Computed values

trigonal ZrSnSSe3 (P3m1) (under biaxial strain of +1.2% in the (0001) plane) was studied in GGA-PBEsol, where its electron effective mass equals 0.43 electron masses.
Within GGA-PBE, Li2Co3NbO8 (R-3m) is found to have an electron effective mass of 1.38 electron masses.
cubic CaTiO3 (Pm-3m) (at 6 GPa) was studied in LDA, where its electron effective mass equals 0.49 electron masses.
monoclinic Cd2WMoO8 (P2) was studied in TASK (remark: doubtful: the k-points may have missed a band edge, or a crossing of bands), where its electron effective mass equals 2.34 electron masses.
orthorhombic LuNbO4 (lutetium niobate) (Cmmm) (keeping the LaNbO4 lattice) was studied in GGA-PBE, where its electron effective mass equals 1.02 electron masses.
Within GGA-PBEsol, SiO2 (P6222) (-1.5% biaxial strain in the (10-10) plane) is found to have an electron effective mass of 0.53 electron masses. In experiments on SiO2 (amorphous), the electron mass is 0.5 m_e (film, tunnelling effective mass, thermally grown thin oxide, Fowler-Nordheim tunnelling).
Bi2Sb2S3Se3 (R3m) (+1.5% uniaxial strain along [1-100]) was studied in revPBE+D3 (remark: doubtful: the gap is so narrow that the bands may be inverted), where its electron effective mass equals 0.20 electron masses.
trigonal Sn4GeS2Se8 (P3m1) was studied in r²SCAN, where its electron effective mass equals 0.49 electron masses.
Within PBE+U, ilmenite-type MnNiO3 (R-3) (-1.6% biaxial strain in the (11-20) plane) is found to have an electron effective mass of 2.69 electron masses.
Within vdW-DF, Pb4Sn3Se7 (R-3m) (remark: doubtful) is found to have an electron effective mass of 0.14 electron masses.
monoclinic GeSi5N8 (Pm) (under biaxial strain of -3% in the (001) plane) was studied in GFN1-xTB (tight binding), where its electron effective mass equals 0.78 electron masses.
Within GGA-PBEsol, monoclinic InGaAl2O6 (Cm) ((010) biaxial strain, ε∥ = +3%, ε⊥ = 0) is found to have an electron effective mass of 0.28 electron masses.